Computed values

GGA-PBE run on Ba2ZrHfO6 (P4/mmm) finished: calculated band-gap energy = 3.29 eV
GGA-PBEsol run on TaZrCu (I4mm), (100) surface, 8.6 Å film finished: mean nearest-neighbour (NN) spacing = 2.701 Å, z_max − z_min of the slab's atomic positions = 7.284 Å, smallest interatomic separation = 2.601 Å